Formula	Symmetry	Theory	r2SCAN band gap without spin-orbit coupling [eV]
Ca2Zr3O8	C2/m, #12	r2SCAN	4.33
Cs2Pb2Br5F	Amm2, #38	r2SCAN	2.39
KAlP	C2/m, #12	r2SCAN	0.83
SrZnOS	P63mc	r2SCAN	3.13
C22H22N4	P-1, #2	r2SCAN	3.33
BaCeW2N6	Amm2, #38	r2SCAN	0.24
C12H10O2	P-1, #2	r2SCAN	3.27
CsMoF7	Pa-3, #205	r2SCAN	3.93
BiSbTe2S	R3m	r2SCAN	0.48
Na3SbSe3	P213, #198	r2SCAN	2.35
K2CuNbS4	Fddd, #70	r2SCAN	1.70
C14H12CdN4OS2	C2/c, #15	r2SCAN	3.31